At the DFT (r2SCAN) level, Zn4Pt3 in No. 166 shows a colour CIELAB (L*) of 82, a colour CIELAB (a*) of 1, a colour CIELAB (b*) of 2 and a colour CIELAB (C*) of 2.
At the DFT (r2SCAN) level, Sc3Rh4Ga in R-3m shows a colour CIELAB (L*) of 72, a colour CIELAB (a*) of 4, a colour CIELAB (b*) of 10 and a colour CIELAB (C*) of 10.
At the DFT (r2SCAN) level, AlYGe in No. 63 shows a colour CIELAB (L*) of 77, a colour CIELAB (a*) of 2, a colour CIELAB (b*) of -1 and a colour CIELAB (C*) of 2.
According to DFT (r2SCAN), Y3IrAgAuIn3 in P-6 has a colour CIELAB (L*) of 77, a colour CIELAB (a*) of 4, a colour CIELAB (b*) of 4 and a colour CIELAB (C*) of 5.
According to DFT (r2SCAN), FeIr2 in P-3m1 has a colour CIELAB (L*) of 87, a colour CIELAB (a*) of 2, a colour CIELAB (b*) of 3 and a colour CIELAB (C*) of 4.
At the DFT (r2SCAN) level, BiPd2Ca5 in No. 140 shows a colour CIELAB (L*) of 69, a colour CIELAB (a*) of -1, a colour CIELAB (b*) of 1 and a colour CIELAB (C*) of 1.
At the DFT (r2SCAN) level, PtRu5Ta6 in No. 71 shows a colour CIELAB (L*) of 79, a colour CIELAB (a*) of 0.00, a colour CIELAB (b*) of -3 and a colour CIELAB (C*) of 3.
According to DFT (r2SCAN), Sn6Ni5Mg4 in No. 160 has a colour CIELAB (L*) of 77, a colour CIELAB (a*) of -1, a colour CIELAB (b*) of 4 and a colour CIELAB (C*) of 4.
According to DFT (r2SCAN), In2Ni7Ca3 in No. 166 has a colour CIELAB (L*) of 79, a colour CIELAB (a*) of 0.00, a colour CIELAB (b*) of 10 and a colour CIELAB (C*) of 10.
At the DFT (r2SCAN) level, VNbGe4 in No. 12 shows a colour CIELAB (L*) of 79, a colour CIELAB (a*) of -2, a colour CIELAB (b*) of -1 and a colour CIELAB (C*) of 2.
According to DFT (r2SCAN), Ir2Hf2La in No. 139 has a colour CIELAB (L*) of 76, a colour CIELAB (a*) of 2, a colour CIELAB (b*) of 7 and a colour CIELAB (C*) of 8.
At the DFT (r2SCAN) level, Al10Cu2La in No. 69 shows a colour CIELAB (L*) of 90, a colour CIELAB (a*) of 0.00, a colour CIELAB (b*) of 1 and a colour CIELAB (C*) of 1.
According to DFT (r2SCAN), Al4Au3CuCa2 in No. 115 has a colour CIELAB (L*) of 84, a colour CIELAB (a*) of 3, a colour CIELAB (b*) of 1 and a colour CIELAB (C*) of 3.
According to DFT (r2SCAN), Cu2Pd4Zr3 in No. 12 has a colour CIELAB (L*) of 75, a colour CIELAB (a*) of 0.00, a colour CIELAB (b*) of 0.00 and a colour CIELAB (C*) of 0.00.
At the DFT (r2SCAN) level, Pd9PtBi2 in P4/mmm shows a colour CIELAB (L*) of 85, a colour CIELAB (a*) of -1, a colour CIELAB (b*) of 2 and a colour CIELAB (C*) of 2.
According to DFT (r2SCAN), AuAgHfMg in No. 216 has a colour CIELAB (L*) of 72, a colour CIELAB (a*) of 2, a colour CIELAB (b*) of 7 and a colour CIELAB (C*) of 8.